formula	symmetry	case	method	result
trigonal InY2AlN4	No. 156	under biaxial strain of -1% in the (0001) plane	CHGNet 0.3.0 (machine-learned potential)	strain energy per atom 1.445 meV/atom; average in-plane normal stress (+ tensile, − compressive) -1.474 GPa
trigonal SnSi7C8	No. 156	under biaxial strain of +0.8% in the (0001) plane	r2SCAN	strain energy per atom 2.360 meV/atom; average in-plane normal stress (+ tensile, − compressive) 4.348 GPa
In7GaAs6Sb2	Pm	+1.6% biaxial strain in the (100) plane	PBEsol	strain energy per atom 4.382 meV/atom; average in-plane normal stress (+ tensile, − compressive) 1.481 GPa
monoclinic Pb3Sn2TiO9	No. 6	under biaxial strain of +0.8% in the (001) plane	MACE-MPA-0 (machine-learned potential)	strain energy per atom 0.947 meV/atom; average in-plane normal stress (+ tensile, − compressive) 1.345 GPa
HfZrSn2Se8	-	2D sheet, +1.2% in-plane uniaxial strain perpendicular to the shortest lattice vector	PBEsol	strain energy per atom 0.965 meV/atom; 2D uniaxial stress σ (positive in tension) 0.614 N/m
trigonal Mg6S3Te2Se	No. 157	under biaxial strain of +0.5% in the (0001) plane	PBE	strain energy per atom 0.315 meV/atom; average in-plane normal stress (+ tensile, − compressive) 0.369 GPa
Ba2TiSnO6	P4/mmm	-1.6% biaxial strain in the (100) plane	PET-OMat-S (machine-learned potential)	strain energy per atom 6.824 meV/atom; average in-plane normal stress (+ tensile, − compressive) -5.064 GPa
orthorhombic Co3Ni2Si10	No. 71	shear strain of +3.6% between the [001] and [100] directions	GFN1-xTB (tight binding)	strain energy per atom 1.058 meV/atom; τ 0.678 GPa
orthorhombic Zn3SeTe2	No. 36	under biaxial strain of +4.5% in the (001) plane	SevenNet-l3i5 (machine-learned potential)	strain energy per atom 29.97 meV/atom; average in-plane normal stress (+ tensile, − compressive) 3.567 GPa
cesium silver antimony chloride double perovskite	-	shear strain of +3.6% between the [110] and [001] directions	BLYP	strain energy per atom 1.059 meV/atom; τ 0.267 GPa
hexagonal close-packed titanium	-	under biaxial strain of -2.4% in the (0001) plane	EAM (force field)	strain energy per atom 13.50 meV/atom; average in-plane normal stress (+ tensile, − compressive) -5.487 GPa
SrCeO3	P3m1	-1% biaxial strain in the (0001) plane	PBEsol+U	strain energy per atom 2.420 meV/atom; average in-plane normal stress (+ tensile, − compressive) -2.568 GPa
hexagonal molybdenum mononitride (MoN)	No. 194	under biaxial strain of -0.8% in the (0001) plane	PET-OMAD-S (machine-learned potential)	strain energy per atom 2.346 meV/atom; average in-plane normal stress (+ tensile, − compressive) -4.859 GPa
CrPd3Co2O6	C2/m	+1.5% biaxial strain in the (001) plane	PET-OMat-S (machine-learned potential)	strain energy per atom 4.547 meV/atom; average in-plane normal stress (+ tensile, − compressive) 4.292 GPa
tetragonal zirconium silicon sulfide (ZrSiS)	No. 129	under biaxial strain of -1.2% in the (001) plane	MACE-MPA-0+D3(BJ) (machine-learned potential)	strain energy per atom 5.461 meV/atom; average in-plane normal stress (+ tensile, − compressive) -4.513 GPa
BaLiTeF	P4/nmm	-1.6% biaxial strain in the (110) plane	PBEsol	strain energy per atom 2.583 meV/atom; average in-plane normal stress (+ tensile, − compressive) -1.076 GPa
ScInGa2O6	R3	-1.2% uniaxial strain along [1-100]	MACE-MPA-0 (machine-learned potential)	strain energy per atom 1.017 meV/atom; uniaxial stress σ (positive in tension) -2.421 GPa
tetragonal Al5P3As2	No. 119	under biaxial strain of -1.5% in the (110) plane	rSCAN	strain energy per atom 4.120 meV/atom; average in-plane normal stress (+ tensile, − compressive) -2.076 GPa
trigonal HfTiVN3	No. 156	+1.6% (11-20) biaxial strain, out-of-plane dimension fixed	SevenNet-l3i5 (machine-learned potential)	strain energy per atom 7.997 meV/atom; average in-plane normal stress (+ tensile, − compressive) 7.601 GPa
rhombohedral chromic oxide (Cr2O3)	No. 167	-3% (0001) biaxial strain, out-of-plane dimension fixed	rigid-ion Morse (force field)	strain energy per atom 33.12 meV/atom; average in-plane normal stress (+ tensile, − compressive) -19.20 GPa
cubic cadmium thiogallate (CdGa2S4)	No. 227	-2.4% uniaxial strain parallel to [001]	r2SCAN	strain energy per atom 1.131 meV/atom; uniaxial stress σ (positive in tension) -0.717 GPa
trigonal Cd4HgSe5	No. 156	under biaxial strain of +2.4% in the (0001) plane	Stillinger-Weber (force field)	strain energy per atom 10.37 meV/atom; average in-plane normal stress (+ tensile, − compressive) 2.423 GPa
monoclinic NbS2Cl2	No. 12	-3.6% uniaxial strain parallel to [001]	MACE-MPA-0+D3(BJ) (machine-learned potential)	strain energy per atom 4.353 meV/atom; uniaxial stress σ (positive in tension) -1.933 GPa
Ag5Zn8	I-43m	+3% uniaxial strain along [111]	CHGNet 0.3.0 (machine-learned potential)	strain energy per atom 1.528 meV/atom; uniaxial stress σ (positive in tension) 0.946 GPa